When (2,4-dimethylpentadienyl)(ethylcyclopentadienyl)ruthenium adsorbed on bare TiN(100) slab (1.16 nm² supercell) is calculated with r2SCAN+rVV10, the closest H···Ti contact, H of the molecule to Ti of the surface is 2.20 Å and the net molecular charge in the adsorbed state (Bader partitioning) is -0.08 e.

We ran r2SCAN+rVV10 on bis(ethylcyclopentadienyl)ruthenium adsorbed on a full inhibitor layer of trimethoxy(propyl)silane (bound by Si(nPr)(OMe)3 + H* → SiC5H13O2* + CH4O; 2.0 per nm²), less one molecule per cell, on amorphous TiO$_{2}$ with 4.1 OH/nm² (1.46 nm² supercell) (remark: one patch of a glass that a learned potential made) and found that its closest H···Ti contact, H of the molecule to Ti of the surface is 3.11 Å, its precursor Ru height relative to the top of the undisturbed layer (highest heavy atom) is 0.4 Å and its net molecular charge in the adsorbed state (Bader partitioning) is 0.01 e.